DFT results

## Zr2V3Al (space group R-3m)
SevenNet-0 (machine-learned potential) results
bulk modulus: 125 GPa

## TiTaIr2 (space group No. 6)
PBEsol results
bulk modulus: 247 GPa

## LuAl2N3 (space group Imm2)
PET-OMat-S+D3(BJ) (machine-learned potential) results
bulk modulus: 167 GPa

## Mg2TiRh4In (space group No. 123)
PBEsol results
bulk modulus: 167 GPa